Calculations on Ag on Si's site in 3C-SiC (space group F-43m) (3C polytype, charge +1, spin 1, about C3v symmetry, nucleus: Ag with 4 C at 2.13 to 2.14 Å, part of the defect, 2.13 Å from the atom with the most spin) with DD-PBE0 on HSE06 geometries (remark: transition-metal guests' couplings missed their lab check; the orbital term is left out, and may be large) yield an anisotropic ¹⁰⁷Ag hyperfine constant b (A∥ = a + 2b) of 11.7 MHz.